DFT results

crystal & case & theory & remark & result \\
\hline
O diffusion along the coincidence interface of Al(111) with Ti-terminated TiN(111) & matched at 13:12 surface cells, rotated by 16.1°, TiN strained by -1.7% and -1.7% & r2SCAN & this method missed its lab check; an idealized interface & ΔE$_{seg}$ (reference: most stable solute site in bulk Al, negative = segregation favored) -0.44 eV \\
Mg at the Σ5 (310)[001] symmetric tilt grain boundary in fcc Al & 0.99 solute atoms per nm² & PBEsol & the same calculation in r2SCAN missed its lab check & most negative segregation energy among the sites, from the most stable site in bulk Al (negative = attractive) -0.49 eV \\